Simulation summary

InGaZnO4 in the amorphous phase, Ga atom (neighbours O at 1.85, 1.85 and 1.88 Å; nearest metal Zn at 2.69 Å; 1.95 Å from the defect) with the most spin in its sphere at an O vacancy (charge +1; the missing O was bonded to 1 In, 1 Ga and 1 Zn; nearest metals Zn at 1.9 Å, Ga at 2.0 Å, In at 2.6 Å, Ga at 2.6 Å and In at 2.9 Å) | HSE06 on r²SCAN geometries (remark: a learned potential made the glass; it may ionize in a larger cell; this form is never the stable one in HSE06) | net s spin on the atom (in its PAW sphere): 0.111 electrons | net p spin on the atom (in its PAW sphere): 0.118 electrons | net d spin on the atom (in its PAW sphere): 0.010 electrons
amorphous In-Ga-Zn oxide (In:Ga:Zn = 5:1:6), In atom (neighbours O at 2.06, 2.09, 2.22, 2.23 and 2.35 Å; nearest metal Zn at 3.26 Å; 2.27 Å from the defect) at an O vacancy (charge +1; the missing O was bonded to 4 In; nearest metals In at 1.7 Å, In at 2.2 Å, In at 2.3 Å, In at 2.4 Å and Zn at 3.7 Å) | r²SCAN (remark: a learned potential made the glass; it may ionize in a larger cell; this form is never the stable one in HSE06) | net s spin on the atom (in its PAW sphere): 0.007 electrons | net p spin on the atom (in its PAW sphere): -0.001 electrons | net d spin on the atom (in its PAW sphere): 0.000 electrons
amorphous oxide with a metal composition of In:Ga:Zn = 1:2:1, Ga atom (neighbours O at 1.82, 1.84, 1.85 and 1.90 Å; nearest metal Zn at 3.17 Å; 4.66 Å from the defect) at an O vacancy (charge +1; the missing O was bonded to 2 Ga and 1 Zn; nearest metals Zn at 1.8 Å, Ga at 1.8 Å, Ga at 2.9 Å, Ga at 3.2 Å and Ga at 3.2 Å) | HSE06 on r²SCAN geometries (remark: a learned potential made the glass; this form is never the stable one in HSE06) | net s spin on the atom (in its PAW sphere): 0.002 electrons | net p spin on the atom (in its PAW sphere): 0.002 electrons | net d spin on the atom (in its PAW sphere): 0.001 electrons
amorphous oxide with a metal composition of In:Ga:Zn = 1:3:2, H atom (neighbours Ga at 1.55 Å (which has 3 O), Ga at 2.00 Å (4 O); nearest O at 2.24 and 2.72 Å) at an O vacancy holding one H (charge 0; as H on metal; the missing O was bonded to 3 Ga; nearest metals Ga at 1.9 Å, Ga at 1.9 Å, Ga at 2.5 Å, Ga at 3.3 Å and Ga at 3.3 Å) | LAK on r²SCAN geometries (remark: a learned potential made the glass; this form is never the stable one in HSE06) | net s spin on the atom (in its PAW sphere): 0.001 electrons